{"formula": "CaPt2Al9", "sg": "I41/amd, #141", "xc": "r2SCAN", "mean Bader basin volume (Ca) [Å³]": 14.5, "mean Bader basin volume (Pt) [Å³]": 35.4, "mean Bader basin volume (Al) [Å³]": 13.1}
{"formula": "CrPtB", "sg": "Cmcm", "xc": "r2SCAN", "mean Bader basin volume (Cr) [Å³]": 8.9, "mean Bader basin volume (Pt) [Å³]": 17.6, "mean Bader basin volume (B) [Å³]": 7.5}